TiTaVRh (F-43m) by PBEsol → mean atomic volume 14.8 Å^3/atom